{"compound": "trigonal RbIrS₂", "space_group": "P3̄m1, trigonal", "method": "HISS", "conduction-band effective mass [m_0]": 0.43}
{"compound": "Zn2SSe", "space_group": "R3m", "method": "GLLB-SC", "conduction-band effective mass [m_0]": 0.16}
{"compound": "V4Co5Sb5", "space_group": "I-4", "method": "r²SCAN", "remark": "doubtful", "conduction-band effective mass [m_0]": 1.20}
{"compound": "C4Si", "space_group": "R3m", "method": "GGA-PBEsol", "conduction-band effective mass [m_0]": 0.42}
{"compound": "monoclinic C₁₈H₁₀Cl₂O₂S₂", "space_group": "P2₁/c, monoclinic", "method": "rVV10", "conduction-band effective mass [m_0]": 1.52}
{"compound": "Al4BP5", "space_group": "R3m", "method": "GGA-PBEsol", "remark": "doubtful", "conduction-band effective mass [m_0]": 0.22}
{"compound": "orthorhombic BaLuLiS₂Te", "space_group": "Cmcm, orthorhombic", "method": "GGA-PBEsol", "conduction-band effective mass [m_0]": 0.46}
{"compound": "Mg3MoN4", "space_group": "Pmn21", "system": "+1.5% biaxial strain in the (010) plane", "method": "MS-B86bl", "conduction-band effective mass [m_0]": 2.32}
{"compound": "trigonal MgCd₅S₂Te₄", "space_group": "P3m1, trigonal", "method": "TASK", "conduction-band effective mass [m_0]": 0.19}
{"compound": "triclinic Pb₅GeO₈", "space_group": "P1̄, triclinic", "system": "-2% isotropic strain within the (001) plane", "method": "rev-vdW-DF2", "remark": "doubtful", "conduction-band effective mass [m_0]": 1.39}
{"compound": "orthorhombic KCO₂H", "space_group": "Cmcm, orthorhombic", "system": "+1% isotropic strain within the (100) plane", "method": "r²SCAN", "conduction-band effective mass [m_0]": 1.89}
{"compound": "hexagonal BaHTeI", "space_group": "P6₃mc, hexagonal", "method": "r²SCAN", "conduction-band effective mass [m_0]": 0.71}
{"compound": "rhombohedral CdIn₂SiO₆", "space_group": "R3, rhombohedral", "method": "rMS-RPBEl", "conduction-band effective mass [m_0]": 0.21}
{"compound": "orthorhombic BaSrHfS₄", "space_group": "Cmcm, orthorhombic", "method": "AK13", "remark": "doubtful", "conduction-band effective mass [m_0]": 0.35}
{"compound": "tetragonal AlB₄N₅", "space_group": "I4̄m2, tetragonal", "system": "-0.5% isotropic strain within the (100) plane", "method": "r²SCAN", "conduction-band effective mass [m_0]": 0.49}
{"compound": "monoclinic Sr₂CaSn₃O₉", "space_group": "Pm, monoclinic", "method": "r2SCAN+D3(BJ)", "conduction-band effective mass [m_0]": 0.38}
{"compound": "monoclinic ordered Mg₀.₄Cd₀.₄Zn₀.₂Te", "space_group": "Cm, monoclinic", "method": "r²SCAN", "conduction-band effective mass [m_0]": 0.15}
{"compound": "tetragonal LiAlSiS₄", "space_group": "I4̄, tetragonal", "method": "r²SCAN", "conduction-band effective mass [m_0]": 0.50}
{"compound": "Mg2CdHg2Te5", "space_group": "C2221", "method": "r2SCAN+rVV10", "conduction-band effective mass [m_0]": 0.10}
{"compound": "CuCN", "space_group": "P6mm", "system": "on the lattice of AuCN", "method": "HSE06+D3", "conduction-band effective mass [m_0]": 0.49}
{"compound": "rhombohedral ordered AlP₀.₅As₀.₅", "space_group": "R3̄m, rhombohedral", "method": "r2SCAN+D3(BJ)", "conduction-band effective mass [m_0]": 0.22}
{"compound": "orthorhombic GaSCl", "space_group": "Amm2, orthorhombic", "system": "+0.75% isotropic strain within the (001) plane", "method": "HSE06+D3", "conduction-band effective mass [m_0]": 0.33}
{"compound": "triclinic ordered AlTeBr₀.₂₅Cl₀.₂₅I₀.₅", "space_group": "P1, triclinic", "method": "LAK", "conduction-band effective mass [m_0]": 0.39}
{"compound": "C6H8Cl4Hg2N2", "space_group": "P-1", "method": "r2SCAN+D3(BJ)", "conduction-band effective mass [m_0]": 1.86}